Computed values

- cyclo[CCCH2CHCCHCHCH]* + * → cyclo[CCCHCHCCHCHCH]* + H* over Rh(100): RPBE//rev-vdW-DF2 activation barrier from the adsorbed reactant 1.12 eV
- zinc-blende InP (space group F-43m), Sb on In's site, net spin 0 μB at charge +2 and 1 μB at charge +1: DD-r2SCAN (remark: such values missed their lab check) emission width at 0 K (electron capture at charge +2) 0.20 eV, emission width at 0 K (hole capture at charge +1) 0.19 eV
- amorphous oxide with a metal composition of In:Ga:Zn = 2:1:2, O atom (bonded to 1 In and 2 Ga; 3.09 Å from the defect) at an O vacancy (charge +2; the missing O was bonded to 2 In, 1 Ga and 1 Zn; nearest metals Zn at 2.0 Å, Ga at 2.5 Å, In at 2.6 Å, In at 2.7 Å and Ga at 2.8 Å): HSE06 on r2SCAN geometries (remark: such values missed their lab check; a learned potential made the glass) quadrupole coupling C_Q of ¹⁷O 6.36 MHz
- the aqueous cleavage of the Si-C bond of Si(OSiH3)2(OH)-CH3 (a cluster model of a low-k organosilicate) by H3PO4, 3 further explicit waters, etchant at 1 mol/L, a second alternative to the lowest path found, dissociative path: ωB97M-V/C-PCM//B3LYP-D4 (remark: this method missed its lab check; rough, as a constrained structure stands in for a saddle) Gibbs energy barrier at 25 °C (largest rise from the reactants or any minimum reached first) 198.3 kJ/mol
- vacancy on the Si site near the interface of SiO2 on the polar faces of 4H-polytype SiC, model 3, site bonded to 3 C + 1 O, 0.6 Å into 4H-SiC from interface 1 on its Si face (0001) against SiO2: DFT-HSE06 (remark: one site in one model; a metastable level; includes a wider rearrangement of the stack; this method missed its lab check; includes rebonding) vertical level above valence band of 4H-SiC (charge -1 to -2) 3.12 eV, relaxation energy after the vertical transition (charge -1 to -2) 1.01 eV, vertical level above valence band of 4H-SiC (charge -2 to -1) 1.56 eV, relaxation energy after the vertical transition (charge -2 to -1) 0.56 eV, mass-weighted displacement ΔQ between the charge states (-1/-2) 10.6 amu^½ Å
- wurtzite gallium(III) nitride (space group P63mc, hexagonal), Li dopant on a Ga site neighboring a Si dopant on a Ga site, charge -1, atom: Li with 4 N at 2.01 to 2.13 Å, part of the defect: DFT-r2SCAN Bader charge of Li (ground state) 0.84 e
- otherwise H-covered Si(110), band of the bend of SiH bonded to three Si (4 modes per cell) at the reacting site before the step Br* + H* → HBr(g) (at two bonded surface atoms (Ge-Br and Ge-H)), 1.3 nm² cell: DFT-PBEsol (remark: not checked against measurements) infrared intensity (per cell, field normal to the surface) 1.4 km/mol
- surface-fluorinated wurtzite ZnO(10-10), θ(F) = 11.9 nm⁻², ligand transfer F* + SiF3Cl → Cl* + SiF4, which hands Cl to a top Zn atom (originally bonded to 4 F and 1 O), surface area of 1.34 nm² per cell: rev-vdW-DF2//r2SCAN+rVV10 (remark: not checked against measurements; the surface is metastable, as it has a lower form) adsorption energy before reaction (negative if bound) 0.10 eV, reaction energy (from the separated reactants to the separated products, in the surface's lowest form found) -1.06 eV
- additional S atom in a-WSi2, in one cell, at the most stable site, with nearby atoms Si 2.32, W 2.37, W 2.43, W 2.56, Si 2.58 Å away, without zero-point energy: DFT-r2SCAN (remark: not checked against measurements; a most stable site has a host atom moved to another place, and a lower one may have been missed; a learned potential made the glass) solution energy at the most stable site (per atom, from triplet S2 gas) -0.30 eV
- a-InGaO (In:Ga = 2:1), In atom (bonded to 5 O; 3.23 Å from the defect) at an O vacancy holding one H (charge -1; as H on metal; the missing O was bonded to 1 In and 2 Ga; nearest metals In at 1.5 Å, Ga at 2.1 Å, Ga at 2.1 Å, In at 3.2 Å and Ga at 3.4 Å): DFT-r2SCAN (remark: such values missed their lab check, which had only other elements; a learned potential made the glass; the structure isn't a minimum in HSE06; it may ionize in a larger cell; metals trap two of the electrons, and in HSE06 such forms are almost never as stable as charge +1) quadrupole coupling C_Q of ¹¹⁵In -186 MHz, field-gradient asymmetry η 0.73
- hydroxylated monoclinic HfO2(-111) with terminal and bridging OH densities of 2.3 and 2.3 nm⁻² respectively, band of the O-H stretch of hydrogen-bonded OH bonded to two Hf (2 modes per cell) at the reacting site before the step O-H* + SiCl4 → O-SiCl3* + HCl, in-plane cell area of 1.3 nm²: DFT-PBEsol mean length of the stretching bonds 1.030 Å
- tantalum monocarbide (space group Fm-3m, cubic), Sc diffusing by the vacancy mechanism, substituting for Ta, as a complex with a vacant Ta site: DFT-r2SCAN Bader charge of Sc (at the transition state) 1.72 e, magnetic moment of Sc (at the transition state) 0 μB, relaxation volume (at the transition state) 7.8 Å³, shortest Sc-C distance (at the transition state) 2.23 Å